DFT results

DFT-r2SCAN run on defect chalcopyrite In2HgSe4 finished: powder SHG coefficient = 54.0 pm/V, maximum second-order NLO coefficient d for co-polarized fundamental and SH waves = 73.8 pm/V, Miller's ratio = 0.179 pm/V